{"compound": "HfZr3O8", "space_group": "Pmm2", "system": "V substituting for Zr (site 1 of 2), 1 in 6", "method": "GGA-PBEsol", "a-axis length [angstrom]": 3.499, "cell parameter along the b axis [angstrom]": 7.239, "c-axis length [angstrom]": 5.187, "avg. dopant–NN distance (4 neighbors) [angstrom]": 1.853, "change in cell volume per atom [%]": -0.630}
{"compound": "NaSnP", "space_group": "Cmc2_1, orthorhombic", "system": "under +1% of biaxial strain in the (10-10) plane (on the ordered crystal's own axes)", "method": "GGA-PBE", "a-axis length [angstrom]": 3.971, "cell parameter along the b axis [angstrom]": 6.787, "c-axis length [angstrom]": 11.86}